DFT results

LaCrH₆ (R3̄m)
functional: MACE-MPA-0 (machine-learned potential)
remark: not the ground state
lowest optical phonon at the zone centre (negative if imaginary): 116.9 cm⁻¹

Ti₃Co₄Rh (R3̄m)
functional: PBEsol
lowest optical phonon at the zone centre (negative if imaginary): 121.4 cm⁻¹

BaTiSe₃ (P3m1), shear strain of +1.5% between the [0001] and [112̄0] directions
functional: PBEsol
lowest optical phonon at the zone centre (negative if imaginary): 77.52 cm⁻¹

CsKZn2P2 (P-3m1)
functional: PET-OMat-S (machine-learned potential)
lowest optical phonon at the zone centre (negative if imaginary): 44.15 cm⁻¹

rock-salt YN, +1.6% biaxial (110) strain at constant perpendicular cell length
functional: HSE06
lowest optical phonon at the zone centre (negative if imaginary): 165.7 cm⁻¹

Tl2PdF3I (Amm2)
functional: SevenNet-l3i5 (machine-learned potential)
lowest optical phonon at the zone centre (negative if imaginary): 16.72 cm⁻¹

La₄PSe₃ (I4/mmm)
functional: PET-MAD-S 1.6 (machine-learned potential)
lowest optical phonon at the zone centre (negative if imaginary): 62.93 cm⁻¹

ordered Rb₀.₅Na₀.₅Cu₂Cl₂I (Pm)
functional: PET-MAD-S 1.6 (machine-learned potential)
lowest optical phonon at the zone centre (negative if imaginary): 18.54 cm⁻¹

Au2In2S3Te (C2)
functional: PET-OMat-S (machine-learned potential)
lowest optical phonon at the zone centre (negative if imaginary): 37.15 cm⁻¹

Li₂MoSe₄ (Fd3̄m)
functional: PBEsol
lowest optical phonon at the zone centre (negative if imaginary): 42.24 cm⁻¹

Pb3ZnTe4 (R-3m)
functional: GFN1-xTB (tight binding)
lowest optical phonon at the zone centre (negative if imaginary): 53.98 cm⁻¹

ordered Ga₀.₈Al₀.₂As₀.₂P₀.₈ (Imm2)
functional: PET-OMat-S (machine-learned potential)
lowest optical phonon at the zone centre (negative if imaginary): 67.67 cm⁻¹

Al7P2As3Bi2 (R3m)
functional: PET-OMat-S (machine-learned potential)
lowest optical phonon at the zone centre (negative if imaginary): 27.99 cm⁻¹

TaW₅Re (Fmm2)
functional: PBEsol
lowest optical phonon at the zone centre (negative if imaginary): 52.53 cm⁻¹

Zr2MoGe6 (C222)
functional: PBEsol
lowest optical phonon at the zone centre (negative if imaginary): 91.54 cm⁻¹

AgCdAsS4 (I-4)
functional: PBEsol
lowest optical phonon at the zone centre (negative if imaginary): 42.57 cm⁻¹
mean electronic relative permittivity: 6.660
long-wavelength refractive index (mean over directions): 2.581

Co3Pt2Pd2Ni (P-4m2)
functional: MACE-MPA-0 (machine-learned potential)
lowest optical phonon at the zone centre (negative if imaginary): 90.00 cm⁻¹

VSnGe (P3₁12)
functional: PET-OMat-S (machine-learned potential)
lowest optical phonon at the zone centre (negative if imaginary): 83.17 cm⁻¹

Ba₂Ca₂Cu₄BiSb₃ (Cm)
functional: PET-MAD-S 1.6 (machine-learned potential)
lowest optical phonon at the zone centre (negative if imaginary): 57.81 cm⁻¹

NbV₃ (P4/nmm)
functional: PBEsol
lowest optical phonon at the zone centre (negative if imaginary): 29.93 cm⁻¹

Ag₂NiCu₂Al₅ (Cm)
functional: MACE-MPA-0 (machine-learned potential)
lowest optical phonon at the zone centre (negative if imaginary): 70.56 cm⁻¹

RbAlSe₂O₈ (P3̄m1)
functional: SevenNet-l3i5 (machine-learned potential)
lowest optical phonon at the zone centre (negative if imaginary): -142.7 cm⁻¹

Ba2AuNiSb2 (P-6m2)
functional: PBEsol
lowest optical phonon at the zone centre (negative if imaginary): 32.47 cm⁻¹

MgNbPt₂ (P4/mmm)
functional: PET-OMAD-S (machine-learned potential)
lowest optical phonon at the zone centre (negative if imaginary): 88.96 cm⁻¹

Li3CuI4 (Amm2)
functional: PET-OMat-S (machine-learned potential)
lowest optical phonon at the zone centre (negative if imaginary): 29.09 cm⁻¹

Ga₄N₂PSb (Amm2)
functional: PET-MAD-S 1.6 (machine-learned potential)
lowest optical phonon at the zone centre (negative if imaginary): 65.52 cm⁻¹

La₄VP₂Se (P2/m)
functional: HSE06
remark: not the ground state
lowest optical phonon at the zone centre (negative if imaginary): 62.56 cm⁻¹

SrB₂S₄ (Cccm)
functional: BEEF-vdW
lowest optical phonon at the zone centre (negative if imaginary): 49.58 cm⁻¹

Hf₃Co₂V₂Si₅ (Pmm2)
functional: SevenNet-0 (machine-learned potential)
lowest optical phonon at the zone centre (negative if imaginary): -101.2 cm⁻¹

Ba₂Cd₂AsSbF₂ (P4mm)
functional: PET-MAD-S 1.6 (machine-learned potential)
lowest optical phonon at the zone centre (negative if imaginary): 52.82 cm⁻¹

PdNi₂ (C2/m)
functional: EAM (force field)
lowest optical phonon at the zone centre (negative if imaginary): 125.5 cm⁻¹

Al2SeS (P-3m1)
functional: r2SCAN+D3(BJ)
lowest optical phonon at the zone centre (negative if imaginary): 23.49 cm⁻¹